First-principles data

With r2SCAN+rVV10, we obtain for the reaction Ge-O + NH3 → Ge-NH2 + H-O of one molecule with one Ge-O bond in a-GeO2 (at one 1.76 Å bond picked as typical, with the attacked Ge bonded to O at 1.74, O at 1.75, O at 1.76 and O at 1.77 Å, and the leaving O to 2 Ge at an angle of 126° to the bond, with the molecule beside it, before it reacts) (remark: a learned potential made the glass; other bonds change too) an attacked-Ge Bader charge of 2.51 e, a QTAIM charge of the leaving O atom of -1.27 e, an atoms-in-molecules (AIM) net charge of the molecule's nitrogen of -1.24 e and a QTAIM charge of the transferred H atom of 0.47 e.

Calculations on the silicon vacancy on the silicon-terminated (001) face of MoSi2 (C11b) (most stable termination, unreconstructed) with RPBE (remark: not checked against measurements; this ideal face wouldn't be stable in equilibrium; may not be converged with the cell's size) yield a ΔEf^eff vs. stoichiometric bulk at 300 °C of 0.32 eV.

Calculations on Y on Ti's site in Ti2AlN [P63/mmc] with PBEsol on r2SCAN geometries (remark: not checked against measurements) yield an Y impurity formation energy, referenced to bulk Y and bulk Ti of 1.69 eV.

Calculations on the gas-phase reaction Hf(CH3O)3Cp + SiH3NHSiH3 → Hf(N(SiH3)2)(CH3O)2Cp + CH3OH (second reactant: a molecular model of an imide bridge; surface modeled: silicon nitride) with transition-state theory with Eckart tunneling on ωB97M-V//ωB97X-D3(BJ) (remark: not checked against measurements) yield a log₁₀ of the second-order rate constant (cm³ molecule⁻¹ s⁻¹) in the infinite-pressure limit at 100 °C of -20.3, a log₁₀ of the second-order rate constant (cm³ molecule⁻¹ s⁻¹) in the infinite-pressure limit at 200 °C of -19.4, a log₁₀ of the second-order rate constant (cm³ molecule⁻¹ s⁻¹) in the infinite-pressure limit at 300 °C of -18.8 and a log₁₀ of the second-order rate constant (cm³ molecule⁻¹ s⁻¹) in the infinite-pressure limit at 400 °C of -18.3.

With PBEsol ΔSCF on r2SCAN+rVV10 geometries, we obtain for an N atom (in C6H18N3Sn; bonded to 2 C and Sn; one of 2 alike) of reacted Sn(NMe2)4 (split into C6H18N3Sn (on Cu) and C2H6N (on Cu)) on adsorbate-free Cu (111) facet (0.67 nm⁻² coverage) (remark: not checked against measurements; other products may be lower) a Fermi-referenced nitrogen 1s binding energy plus the adsorbate-free surface's work function, minus the 1s binding energy of nitrogen bonded to 2 C and Sn in gaseous Sn(NMe2)4 of -0.98 eV.

With r2SCAN meta-GGA, we obtain for an In atom (bonded to 6 O; 3.32 Å from the defect) at an O vacancy holding one H (charge -1; as H on metal; the missing O was bonded to 3 In; nearest metals In at 1.7 Å, In at 1.9 Å, In at 2.2 Å, In at 3.3 Å and In at 3.7 Å) in amorphous In-Zn oxide (In:Zn = 2:1) (remark: such values missed their lab check, which had only other elements; a learned potential made the glass; it may ionize in a larger cell; metals trap two of the electrons, and in HSE06 such forms are almost never as stable as charge +1) a ¹¹⁵In NQCC (C_Q) of 187 MHz and a quadrupolar asymmetry of 0.76.

With ωB97X-D3(BJ), we obtain for the reactant complex of the gas-phase oxidative addition IrCl3 + Si2H6 → Ir(SiH3)2Cl3 (triplet) a length of the silicon–silicon bond that breaks during the reaction of 2.45 Å, a Mayer index for the Si–Si bond that undergoes scission of 0.72, an Ir–Si bond length (shorter bond formed by the reaction) of 2.31 Å, a Mayer bond order of the shorter Ir-Si bond formed in the reaction of 0.68, an Ir–Si distance for the longer bond formed in the reaction of 2.62 Å and a Mayer bond order of the longer Ir-Si bond formed in the reaction of 0.41.

With PBEsol ΔSCF on r2SCAN geometries, we obtain for a nearest-neighbor In_Cd–V_Te pair in CdTe (charge +1, atom: Cd with 3 Te at 2.76 to 2.77 Å, 3.5 Å from the defect) (remark: such values missed their lab check, which had only other elements) a Cd 3d core-level shift (CLS) referenced to the ideal bulk crystal of 0.65 eV.

With ωB97M-V/C-PCM//B3LYP-D4, we obtain for the reaction of the F⁻ anion with Ge(SiH3)3–OH (model compound for SiGe) that cleaves the Ge–O linkage in water (associative pathway, 3 additional explicit waters, etchant concentration 1 mol/L) (remark: this method missed its lab check; rough, as its top isn't a saddle) a free energy of activation ΔG_act (25 °C, max. rise from reactants or any prior minimum) of 75.6 kJ mol⁻¹ and a log10 of the pseudo-first-order Eyring rate constant per bond in s⁻¹ at 25 °C and 1 mol/L etchant of -0.5.

With HSE06 on r2SCAN geometries, we obtain for an O atom (bonded to 2 In and 1 Ga at 1.84 to 2.13 Å) (the lower in coupling of 2 such) in amorphous oxide of In and Ga in the atomic ratio 1:2 (quenched structure 8, no defects) (remark: such values missed their lab check; a learned potential made the glass) a NQCC C_Q for ¹⁷O of 5.81 MHz.

Calculations on heavily Si-doped diamond (Fd-3m, doping concentration 5.5 × 10²¹ cm⁻³, 3.12% of C lattice sites) (periodic dopants in the neutral charge state, lattice vectors of the r2SCAN-relaxed undoped host, spin-orbit effects omitted) with r2SCAN meta-GGA (remark: not checked against measurements) yield a calculated intrinsic band gap of the host material of 4.331 eV and a calculated doped-supercell band gap (filled to empty bands, sampled k-points) of 4.030 eV.

Calculations on a self-supporting film (orientation (010), thickness 1.73 nm) of ZrSi2 [Cmcm] (11 atomic layers thick, Si surface and Zr subsurface layers on each side, 2.14 Å apart before relaxation) with RPBE on rescaled r2SCAN geometries (remark: this method missed its lab check on elements' work functions) yield a work function of 5.18 eV.

Calculations on a surface C atom (bonded to 3 H, and to C of the adsorbate; 1.6 Å above the adsorbate-free surface's top heavy atom) beside reacted AlMe3 (split into C2H6Al (on O) and C2H6 (with CH3 from the slab, with no bond to the surface)) on OCH3-terminated α-cristobalite SiO2(101) (4.9 OCH3/nm²) (0.61 nm⁻² coverage) with r2SCAN on r2SCAN+rVV10 geometries (remark: other products may be lower) yield a C Bader charge (ground state) of 0.14 e and a Bader atomic charge q(C) in the core-hole final state, hole charge counted of -1.10 e.

With harmonic transition-state theory on r2SCAN+rVV10//rev-vdW-DF2, we obtain for the elementary step Si2H6(ads) + F(ads) → SiH3SiH2(ads) + HF(ads) on tetragonal WSi2(112) (Si termination) precovered with 14.5 F nm⁻² (A = 1.24 nm²) (remark: the same calculation in rev-vdW-DF2 missed its lab check on clean surfaces' barriers; the surface itself rearranges; the layer rearranges into a lower form than its reference; the layer has a lower arrangement that the search missed; the layer rearranges into a higher form than its reference, and a lower one may exist; may include a further rebuilding of the surface) a log10 of the forward rate constant in s⁻¹ at 200 °C, per site at unit coverages of -13.8, a log10 of the forward rate constant in s⁻¹ at 300 °C, per site at unit coverages of -9.4 and a log10 of the forward rate constant in s⁻¹ at 400 °C, per site at unit coverages of -6.3.

With PBEsol ΔSCF on HSE06 geometries, we obtain for an O atom (bonded to 3 Al at 1.77 to 1.86 Å; 3.1 Å from the defect's centre; 3.0 Å into the amorphous Al2O3 from the interface at the Si face (0001) of 4H-SiC) at an O vacancy (charge +2; 2.9 Å into the amorphous Al2O3 from the interface at the Si face (0001) of 4H-SiC) in a stack of Al2O3/4H-SiC(0001) stack (remark: atoms' shifts narrowly missed their lab check; one small model of the interface; includes a wider rearrangement of the stack; atoms move off their sites) an O 1s binding energy shift relative to the average inside the defect-free amorphous Al2O3 of 0.60 eV, an initial-state (IS) core-level shift ΔEIS of O 1s, with the mean binding energy inside the defect-free amorphous Al2O3 taken as zero of 0.73 eV and a final-state term in ΔEB(O 1s), taking the interior mean of the defect-free amorphous Al2O3 as zero of -0.13 eV.

Calculations on an N atom (bonded to 2 C and Zr, and to Ga of the surface; one of 2 alike) of intact adsorbed Zr(NMe2)4 on bare GaAs(110) (coverage 0.74 per nm²) with r2SCAN on r2SCAN+rVV10 geometries yield a N Bader charge (ground state) of -1.29 e, a Bader atomic charge q(N) in the core-hole final state, hole charge counted of -1.22 e, a number of electrons gained by the adsorbate on core-hole formation from Bader analysis, which overestimates the charge transfer of 0.28 and a range of initial-state N 1s core-level shifts among like atoms (max − min) of 0.09 eV.

With GGA-PBEsol, we obtain for an individual Bi atom on an uncovered MgO(100) substrate (no reaction with the surface) (remark: the same calculation in r2SCAN+rVV10 missed its lab check) an adsorption energy relative to the isolated gas-phase atom (positive = exothermic) of 0.54 eV.

With r2SCAN on r2SCAN+rVV10 geometries, we obtain for a free-standing (101) slab of tetragonal (P42/nmc) Hf0.5Zr0.5O2 with 6 cation layers (orientation referred to a 3.6 × 3.6 × 5.2 Å cell, alternate Hf and Zr planes, clean slab, 2 Ga replacing Hf and 1 O vacancy per 45 Å² lateral cell, dopants at the surface cation layer) (remark: the same calculation in r2SCAN+rVV10 missed its lab check; the doped film is only metastable; the doped film is only metastable with the dopants in the middle) a ΔE_seg(Ga) relative to the middle of the film, < 0 if favorable of -0.679 eV per Ga.

With RPBE on rescaled r2SCAN geometries, we obtain for the bound F–vacancy pair, with the vacancy on the N site, in Ti2CN [I41/amd] (F coordinated by 6 Ti, vacancy formation energy included, F from HF releasing H2, removed N referenced to elemental N) (remark: not checked against measurements) a solution energy E_sol excluding zero-point energy of 1.44 eV and a heat of solution with the ZPE correction calculated in r2SCAN of 1.38 eV.

With GGA-PBEsol, we obtain for Pca2₁ Hf0.5Zr0.5O2 with Ba on 3.12% and Ta on 6.25% of the cation sites (stress-free, one Zr15Hf14Ta2BaO64 SQS, homogeneous ferroelectric reversal along the tetragonal-mediated path) (remark: the same calculation in r2SCAN+rVV10 missed its lab check; real films switch at far lower fields) an intrinsic coercive field from the maximum slope of the switching path, forward of 12.5 MV/cm and an Ec (intrinsic, max. path slope, backward) of 12.3 MV/cm.

With RPBE//rev-vdW-DF2, we obtain for Ir(CH2CCH2)(CO)3* on CH3C-precovered Ir(111), 6.2 CH3C nm⁻² (A = 1.61 nm²) (remark: the same calculation in rev-vdW-DF2 missed its lab check on clean surfaces; an adsorbed state may be short-lived) a reaction energy to form it from solid iridium and gaseous CH4, H2O and H2 of 11.89 eV and a shift in adsorption energy vs. the clean surface (positive if weaker) of 3.56 eV.

Calculations on the etch step Cl2(g) → Cl (on 1 O and 2 Zr) + Cl (on 1 Zr) (Cl2 breaking its Cl-Cl bond) on bare monoclinic ZrO2(001) (1.07 nm² cell) with HSE06-D3(BJ)//r2SCAN+rVV10 (remark: not checked against measurements; the molecule's bond ends only stretched, and its full parting wasn't followed; the surface is metastable, as it has a lower form) yield an E_rxn (product minus isolated reactants) of -0.98 eV.

With optB86b-vdW on r2SCAN geometries, we obtain for Cr dissolved in Ru2Al3 [I4/mmm] (chemical potentials bounded by the elemental phases or spontaneous vacancy formation, competing compounds not considered) (remark: the same calculation in r2SCAN missed its lab check; this route is in doubt) an equilibrium activation energy for diffusion by the Ru vacancy mechanism, relative to its most stable site (Ru-rich limit) of 6.36 eV, an equilibrium Ea for Al-vacancy-assisted diffusion from the ground-state site, Ru-rich of 2.43 eV, an equilibrium Ea for Ru-vacancy-assisted diffusion from the ground-state site, Al-rich of 3.67 eV and an equilibrium activation energy for diffusion by the Al vacancy mechanism, relative to its most stable site (Al-rich limit) of 5.31 eV.

With ωB97X-D3(BJ), we obtain for the transition state for conversion of Pt(NH2)2F4 and NH3 into Pt(NH2)3F3 and HF by homogeneous vapor-phase protonolysis (singlet pathway) a length of the developing hydrogen–fluorine bond of 1.29 Å and a H–F Mayer bond order (forming bond) of 0.33.

With HSE06 on r2SCAN+rVV10 geometries, we obtain for ferroelectric orthorhombic Hf0.5Zr0.5O2 (space group Pca21) with 3.12% of the anion sites occupied by N and 3.12% by F (fully relaxed, single Hf16Zr16O60N2F2 SQS) (remark: not checked against measurements) a calculated VBM–CBM gap (counting any defect levels) of 5.3 eV.

With r2SCAN+rVV10, we obtain for the etch step (*Si)SiBr3 + Br2(g) → *SiBr + SiBr4(g) (Br2 breaking the last Si-Si back bond; once the site has reacted with 2 HBr) on Si(100)-(2×1), with one H on each dimer atom (1.18 nm² cell) (remark: not checked against measurements; may include the relief of strain in an etched pit) an E(separated products) − E(separated reactants) of -2.50 eV.

With r2SCAN with a full core hole, we obtain for an O atom (neighbours Ga at 1.86 Å (which has 4 O), In at 2.16 Å (5 O), In at 2.46 Å (6 O); 2.06 Å from the defect) at an O vacancy (charge +2; the missing O was bonded to 2 In and 1 Ga; nearest metals Ga at 2.1 Å, In at 2.4 Å, In at 2.4 Å, In at 3.5 Å and Ga at 3.7 Å) in amorphous In-Ga-Zn oxide (In:Ga:Zn = 3:2:1) (1 eV broadening, energy scale calibrated to ZnO's measured peak) (remark: such values missed their lab check; a learned potential made the glass) a photon energy at which the O K-edge absorption cross section first reaches 0.25 Mb of 531.19 eV, an E_centroid (O K-edge XAS, 528–548 eV) of 538.29 eV and a photon energy at the only peak of the oxygen K-edge X-ray absorption spectrum of 533.3 eV.

With HSE06 on r2SCAN geometries, we obtain for an In atom (bonded to 6 O; 2.93 Å from the defect) at interstitial H (charge -1; as a hydroxyl; nearest metals In at 2.3 Å, In at 2.4 Å, In at 2.7 Å, In at 2.9 Å and In at 2.9 Å) in amorphous oxide of In and Ga in the atomic ratio 3:1 (remark: such values missed their lab check, which had only other elements; a learned potential made the glass; metals trap two of the electrons, and in HSE06 such forms are almost never as stable as charge +1) a ¹¹⁵In NQCC (C_Q) of 241 MHz.

With DD-PBE0 on r2SCAN geometries, we obtain for an extra Ti atom in organosilicate glass (SiCOH) with two methyl groups to three Si (mean over cells' lowest sites) (remark: not checked against measurements; the glass is a bond-switching model; this method may prefer other sites) a transition level ε(0/1+) measured from the VBM of 6.47 eV.

With r2SCAN+rVV10, we obtain for a ferroelectric Pca2_1 Hf0.5Zr0.5O2(001) film sandwiched between Mo(110) electrodes under short-circuit conditions (8 cation planes thick, ordered alloy, bcc Mo strained to fit the film, abrupt single-domain model, polarization counted from cubic fluorite, with Hf in place of all the outermost cations at its top interface, polarized away from the top interface, at the interface that the polarization points toward) (remark: not checked against measurements) a vertical distance between the outermost film cations and the electrode's surface plane of 2.57 Å, a first-layer buckling of the electrode of 0.36 Å, a total Bader charge in the interface-side half of the electrode slab of 0.27 e/nm², an average net charge on the film's outermost oxygen atoms from Bader analysis of -1.26 e and a maximum height of the film's O atoms above its outermost cation plane of 1.11 Å.

With r2SCAN-D4//ωB97X-D3(BJ), we obtain for the bimolecular gas-phase exchange GaHF2 + BH3 → GaH2F + BH2F (remark: not checked against measurements) a heat of reaction ΔH at 298 K of -60.8 kJ mol⁻¹.

With r2SCAN meta-GGA, we obtain for an O atom (bonded to 4 In; 3.24 Å from the defect) at an O vacancy (charge 0; the missing O was bonded to 4 In; nearest metals In at 1.7 Å, In at 2.0 Å, In at 2.5 Å, In at 2.9 Å and Zn at 3.7 Å) in amorphous In-Ga-Zn oxide (In:Ga:Zn = 10:1:1) (remark: such values missed their lab check; a learned potential made the glass) a NQCC C_Q for ¹⁷O of 2.34 MHz and a quadrupolar asymmetry of 0.27.